Calculated properties

Compound; Symmetry; Functional; Result
luzonite AlGa3As4; P-43m, cubic; r2SCAN+rVV10; "shear modulus μ 47 GPa; tensile modulus 116 GPa"
(10-12)-oriented V5Si3N surface; P63/mcm, hexagonal; r²SCAN; surface energy per unit area 2.42 J m⁻²